First-principles data

Cu (space group Fm-3m), ordered alloy with Ga on 1 of 16 Cu sites, neutral Cu15Ga cell of symmetry Im-3m by r²SCAN -> mean lattice parameter ⟨a⟩ (host-cell basis) 3.592 angstrom
germanium (space group Fd-3m, #227), periodically ordered alloy containing 1 Si_Ge per 16 Ge lattice sites, charge-neutral Ge15Si cell with R3m symmetry by RPBE -> mean lattice parameter ⟨a⟩ (host-cell basis) 5.795 angstrom
AlN (space group P63mc), ordered alloy with Sn on 1 of 8 Al sites, wurtzite structure, neutral Al7SnN8 cell of symmetry Cm by RPBE (remark: may be of another magnetic state) -> mean lattice parameter ⟨a⟩ (host-cell basis) 3.207 angstrom, mean c lattice constant per host cell 5.210 angstrom, mean host-cell angle β 90.01 degrees
tungsten (space group Im-3m, #229), periodically ordered alloy containing 1 Be_W per 16 W lattice sites, W15Be (Pm-3m), neutral cell by PBEsol -> mean lattice parameter ⟨a⟩ (host-cell basis) 3.133 angstrom
ruthenium (space group P6_3/mmc, #194), periodically ordered alloy containing 1 Co_Ru per 16 Ru lattice sites, charge-neutral Ru15Co cell with P-6m2 symmetry by r²SCAN -> mean lattice parameter ⟨a⟩ (host-cell basis) 2.693 angstrom, mean c lattice constant per host cell 4.242 angstrom, Co magnetic moment 1.27 Bohr magnetons